DFT results

formula, system, method, remark, result
bare rutile TiO2(110), "ordered monolayer of the phosphonic acid C4H11O3P (R-PO(OH)2 → RPO3H* + H*, R = butyl, H* on a surface anion), 5.23 molecules per nm², 2 per cell", BEEF-vdW on rev-vdW-DF2 geometries, "this kind of calculation missed its lab check; sensitive to the slab's thickness; such changes were mostly too negative; not every molecule is bonded to the surface; protons moved, so the layer isn't quite the equation's product", coating-induced vacuum level shift without band bending -1.59 eV
pristine (10-10) face of AlN, "ordered monolayer of the carboxylic acid C19H38O2 (R-COOH → RCOO* + H*, R = octadecyl, H* on a surface anion), grafting density 4.32 molecules/nm², 2 per simulation cell", BEEF-vdW on rev-vdW-DF2 geometries, this kind of calculation missed its lab check; such changes were mostly too negative, coating-induced vacuum level shift without band bending -0.51 eV
"bare WC(0001), ending in W", "ordered monolayer of the amine C4H11N (R-NH2 → RNH2*, R = butyl), grafting density 5.47 molecules/nm², 2 per simulation cell", BEEF-vdW on rev-vdW-DF2 geometries, this kind of calculation missed its lab check; such changes were mostly too negative, overlayer-induced change in work function ΔW -3.02 eV
(111) face of bare nickel, "ordered monolayer of the alcohol C8H18O (R-OH → RO* + ½ H2, R = octyl), grafting density 3.85 molecules/nm², 1 per simulation cell", rev-vdW-DF2, this kind of calculation missed its lab check; such changes were mostly too negative, overlayer-induced change in work function ΔW -1.93 eV
bare Ir(111), "ordered monolayer of the thiol C6HF5S (R-SH → RS* + ½ H2, R = pentafluorophenyl), 2.62 molecules per nm², 1 per cell", optB88-vdW on rev-vdW-DF2 geometries, "this kind of calculation missed its lab check; such changes were mostly too negative; noisy by about 0.05 eV; a ring has leant over, and binds through its carbons", overlayer-induced change in work function ΔW -0.19 eV
bare α-Al2O3(1-102), "ordered monolayer of the amine C10H6F17N (R-NH2 → RNH2*, R = 1H,1H,2H,2H-perfluorodecyl), 2.05 molecules per nm², 1 per cell", r2SCAN+rVV10 on rev-vdW-DF2 geometries, this kind of calculation missed its lab check; such changes were mostly too negative, coating-induced vacuum level shift without band bending -0.73 eV
pristine (10-10) surface of wurtzite ZnO, "ordered monolayer of the thiol C11H24S (R-SH → RS* + H*, R = undecyl, H* on a surface anion), grafting density 2.98 molecules/nm², 1 per simulation cell", optB88-vdW on rev-vdW-DF2 geometries, this kind of calculation missed its lab check; such changes were mostly too negative, coating-induced vacuum level shift without band bending -1.15 eV
(110) face of bare tantalum, "ordered monolayer of the carboxylic acid C12H22O2 (R-COOH → RCOO* + ½ H2, R = undec-10-enyl), grafting density 4.35 molecules/nm², 1 per simulation cell", BEEF-vdW on rev-vdW-DF2 geometries, "this kind of calculation missed its lab check; such changes were mostly too negative; a carboxylate has bent over, and binds through its carbon too", overlayer-induced change in work function ΔW -1.17 eV